Calculated properties

## gaseous Rh(CO)2(NO), name: dicarbonyl(nitrosyl)rhodium
binary-encounter-Bethe (BEB) theory on G0W0 levels//ωB97X-D3(BJ) results
remark: not checked against measurements
electron-impact total ionization cross section (TICS) at 10 eV: 0.392 Å²
electron-impact total ionization cross section (TICS) at 12 eV: 1.40 Å²
electron-impact total ionization cross section (TICS) at 15 eV: 2.76 Å²
electron-impact total ionization cross section (TICS) at 20 eV: 5.42 Å²
electron-impact total ionization cross section (TICS) at 30 eV: 9.96 Å²
electron-impact total ionization cross section (TICS) at 50 eV: 14.1 Å²

## gaseous AsHEt, name: ethylhydridoarsenic
binary-encounter-Bethe (BEB) theory on G0W0 levels//ωB97X-D3(BJ) results
remark: not checked against measurements
electron-impact total ionization cross section (TICS) at 10 eV: 0.224 Å²
electron-impact total ionization cross section (TICS) at 12 eV: 0.871 Å²
electron-impact total ionization cross section (TICS) at 15 eV: 2.26 Å²
electron-impact total ionization cross section (TICS) at 20 eV: 4.82 Å²
electron-impact total ionization cross section (TICS) at 30 eV: 8.25 Å²
electron-impact total ionization cross section (TICS) at 50 eV: 10.6 Å²

## gaseous PMe2(NCO), name: (isocyanato)dimethylphosphine
binary-encounter-Bethe (BEB) theory on G0W0 levels//ωB97X-D3(BJ) results
remark: not checked against measurements
electron-impact total ionization cross section (TICS) at 10 eV: 0.154 Å²
electron-impact total ionization cross section (TICS) at 12 eV: 0.606 Å²
electron-impact total ionization cross section (TICS) at 15 eV: 1.75 Å²
electron-impact total ionization cross section (TICS) at 20 eV: 4.83 Å²
electron-impact total ionization cross section (TICS) at 30 eV: 9.49 Å²
electron-impact total ionization cross section (TICS) at 50 eV: 13.4 Å²

## gaseous VOF, name: fluorooxovanadium
binary-encounter-Bethe (BEB) theory on G0W0 levels//ωB97X-D3(BJ) results
remark: not checked against measurements
electron-impact total ionization cross section (TICS) at 10 eV: 0.0419 Å²
electron-impact total ionization cross section (TICS) at 12 eV: 0.167 Å²
electron-impact total ionization cross section (TICS) at 15 eV: 0.822 Å²
electron-impact total ionization cross section (TICS) at 20 eV: 2.21 Å²
electron-impact total ionization cross section (TICS) at 30 eV: 4.09 Å²
electron-impact total ionization cross section (TICS) at 50 eV: 5.89 Å²

## gaseous RuHCl, name: chlorohydridoruthenium
binary-encounter-Bethe (BEB) theory on G0W0 levels//ωB97X-D3(BJ) results
remark: not checked against measurements; a ground state's spin is unsure
electron-impact total ionization cross section (TICS) at 10 eV: 0.0305 Å²
electron-impact total ionization cross section (TICS) at 12 eV: 0.516 Å²
electron-impact total ionization cross section (TICS) at 15 eV: 2.08 Å²
electron-impact total ionization cross section (TICS) at 20 eV: 4.48 Å²
electron-impact total ionization cross section (TICS) at 30 eV: 7.36 Å²
electron-impact total ionization cross section (TICS) at 50 eV: 9.42 Å²

## gaseous RhS, name: rhodium monosulfide
binary-encounter-Bethe (BEB) theory on G0W0 levels//ωB97X-D3(BJ) results
remark: not checked against measurements
electron-impact total ionization cross section (TICS) at 10 eV: 0.660 Å²
electron-impact total ionization cross section (TICS) at 12 eV: 1.89 Å²
electron-impact total ionization cross section (TICS) at 15 eV: 3.85 Å²
electron-impact total ionization cross section (TICS) at 20 eV: 6.31 Å²
electron-impact total ionization cross section (TICS) at 30 eV: 9.27 Å²
electron-impact total ionization cross section (TICS) at 50 eV: 11.2 Å²

## gaseous tBu-dad, name: 1,4-di-tert-butyl-1,4-diazabutadiene
binary-encounter-Bethe (BEB) theory on G0W0 levels//ωB97X-D3(BJ) results
remark: not checked against measurements
electron-impact total ionization cross section (TICS) at 10 eV: 0.106 Å²
electron-impact total ionization cross section (TICS) at 12 eV: 0.860 Å²
electron-impact total ionization cross section (TICS) at 15 eV: 3.77 Å²
electron-impact total ionization cross section (TICS) at 20 eV: 10.9 Å²
electron-impact total ionization cross section (TICS) at 30 eV: 21.4 Å²
electron-impact total ionization cross section (TICS) at 50 eV: 30.1 Å²

## gaseous NbFCl, name: chlorofluoroniobium
binary-encounter-Bethe (BEB) theory on G0W0 levels//ωB97X-D3(BJ) results
remark: not checked against measurements
electron-impact total ionization cross section (TICS) at 10 eV: 0.346 Å²
electron-impact total ionization cross section (TICS) at 12 eV: 0.850 Å²
electron-impact total ionization cross section (TICS) at 15 eV: 2.18 Å²
electron-impact total ionization cross section (TICS) at 20 eV: 4.44 Å²
electron-impact total ionization cross section (TICS) at 30 eV: 7.25 Å²
electron-impact total ionization cross section (TICS) at 50 eV: 9.39 Å²

## gaseous ZnEt(tBu), name: (tert-butyl)(ethyl)zinc
binary-encounter-Bethe (BEB) theory on G0W0 levels//ωB97X-D3(BJ) results
remark: not checked against measurements
electron-impact total ionization cross section (TICS) at 10 eV: 0.323 Å²
electron-impact total ionization cross section (TICS) at 12 eV: 0.979 Å²
electron-impact total ionization cross section (TICS) at 15 eV: 3.14 Å²
electron-impact total ionization cross section (TICS) at 20 eV: 7.84 Å²
electron-impact total ionization cross section (TICS) at 30 eV: 14.6 Å²
electron-impact total ionization cross section (TICS) at 50 eV: 20.0 Å²

## gaseous CBr2I2, name: dibromodiiodomethane
binary-encounter-Bethe (BEB) theory on G0W0 levels//ωB97X-D3(BJ) results
remark: not checked against measurements
electron-impact total ionization cross section (TICS) at 10 eV: 0.161 Å²
electron-impact total ionization cross section (TICS) at 12 eV: 2.10 Å²
electron-impact total ionization cross section (TICS) at 15 eV: 5.88 Å²
electron-impact total ionization cross section (TICS) at 20 eV: 11.3 Å²
electron-impact total ionization cross section (TICS) at 30 eV: 17.6 Å²
electron-impact total ionization cross section (TICS) at 50 eV: 21.3 Å²

## gaseous Co(SiCl3)(CO)3, name: tricarbonyl(trichlorosilyl)cobalt
binary-encounter-Bethe (BEB) theory on Hartree-Fock orbitals with an ωB97M-V threshold results
remark: not checked against measurements; its ionization threshold is unsure
electron-impact total ionization cross section (TICS) at 10 eV: 0.164 Å²
electron-impact total ionization cross section (TICS) at 12 eV: 0.570 Å²
electron-impact total ionization cross section (TICS) at 15 eV: 1.96 Å²

## gaseous PMe2Ph, name: dimethyl(phenyl)phosphine
binary-encounter-Bethe (BEB) theory on G0W0 levels//ωB97X-D3(BJ) results
remark: not checked against measurements
electron-impact total ionization cross section (TICS) at 10 eV: 0.625 Å²
electron-impact total ionization cross section (TICS) at 12 eV: 1.85 Å²
electron-impact total ionization cross section (TICS) at 15 eV: 4.53 Å²
electron-impact total ionization cross section (TICS) at 20 eV: 10.0 Å²
electron-impact total ionization cross section (TICS) at 30 eV: 17.8 Å²
electron-impact total ionization cross section (TICS) at 50 eV: 23.7 Å²

## gaseous Nb(NtBu)Br2, name: dibromo(tert-butylimido)niobium
binary-encounter-Bethe (BEB) theory on G0W0 levels//ωB97X-D3(BJ) results
remark: not checked against measurements
electron-impact total ionization cross section (TICS) at 10 eV: 0.222 Å²
electron-impact total ionization cross section (TICS) at 12 eV: 1.47 Å²
electron-impact total ionization cross section (TICS) at 15 eV: 5.21 Å²
electron-impact total ionization cross section (TICS) at 20 eV: 11.7 Å²
electron-impact total ionization cross section (TICS) at 30 eV: 20.1 Å²
electron-impact total ionization cross section (TICS) at 50 eV: 26.3 Å²

## gaseous Ni(CO)3(PF3), name: tricarbonyl(trifluorophosphine)nickel
binary-encounter-Bethe (BEB) theory on G0W0 levels//ωB97X-D3(BJ) results
remark: not checked against measurements
electron-impact total ionization cross section (TICS) at 10 eV: 0.206 Å²
electron-impact total ionization cross section (TICS) at 12 eV: 0.669 Å²
electron-impact total ionization cross section (TICS) at 15 eV: 1.37 Å²
electron-impact total ionization cross section (TICS) at 20 eV: 3.79 Å²
electron-impact total ionization cross section (TICS) at 30 eV: 9.25 Å²
electron-impact total ionization cross section (TICS) at 50 eV: 15.0 Å²

## gaseous TeBr, name: tellurium monobromide
binary-encounter-Bethe (BEB) theory on G0W0 levels//ωB97X-D3(BJ) results
remark: not checked against measurements
electron-impact total ionization cross section (TICS) at 10 eV: 0.502 Å²
electron-impact total ionization cross section (TICS) at 12 eV: 1.40 Å²
electron-impact total ionization cross section (TICS) at 15 eV: 3.39 Å²
electron-impact total ionization cross section (TICS) at 20 eV: 5.89 Å²
electron-impact total ionization cross section (TICS) at 30 eV: 8.69 Å²
electron-impact total ionization cross section (TICS) at 50 eV: 10.1 Å²

## gaseous ZnH(SiH3), name: hydrido(silyl)zinc
binary-encounter-Bethe (BEB) theory on G0W0 levels//ωB97X-D3(BJ) results
remark: not checked against measurements
electron-impact total ionization cross section (TICS) at 10 eV: 0.0694 Å²
electron-impact total ionization cross section (TICS) at 12 eV: 0.486 Å²
electron-impact total ionization cross section (TICS) at 15 eV: 1.84 Å²
electron-impact total ionization cross section (TICS) at 20 eV: 3.90 Å²
electron-impact total ionization cross section (TICS) at 30 eV: 6.43 Å²
electron-impact total ionization cross section (TICS) at 50 eV: 8.06 Å²